Computed values

RaAu2F12 (P-4m2); r2SCAN+rVV10; calculated smallest direct gap including spin–orbit coupling (SOC) 2.34 eV
BaICl (Pnma); r2SCAN+rVV10; calculated smallest direct gap including spin–orbit coupling (SOC) 3.83 eV
TlHCl2 (I4/mcm); r2SCAN+rVV10; calculated smallest direct gap including spin–orbit coupling (SOC) 2.76 eV
Ba3Lu2O5Te (P4/mmm); r2SCAN meta-GGA; calculated smallest direct gap including spin–orbit coupling (SOC) 2.27 eV
RbK2TlF6 (P21/c); r2SCAN meta-GGA; calculated smallest direct gap including spin–orbit coupling (SOC) 4.54 eV
KTlCaBr6 (P-31c); r2SCAN+rVV10; calculated smallest direct gap including spin–orbit coupling (SOC) 2.06 eV
Li2AcAlO4 (I-42m); r2SCAN meta-GGA; calculated smallest direct gap including spin–orbit coupling (SOC) 4.76 eV
BaCaAuBi (F-43m); r2SCAN+rVV10; calculated smallest direct gap including spin–orbit coupling (SOC) 0.64 eV